Computed values

r2SCAN molecular dynamics run on WSe2, recoiling Se atom, 2H polytype, bonded to 3 W, 150-atom cell at 0 K, at r2SCAN+rVV10's lattice, kicked along [0.7 0.3 -1 0.48], 31° from pointing at a bonded neighbour, on a line that passes 0.9 Å from the Se atom 4.6 Å ahead, one trajectory after a recoil of 67.5 eV finished: number of vacant Se sites left = 1, number of vacant W sites left = 0.00, number of atoms left out of place (interstitial, shifted or on another element's site) = 1, number of atoms that took a like atom's site = 2, final distance of the struck atom from its site = 3.3 Å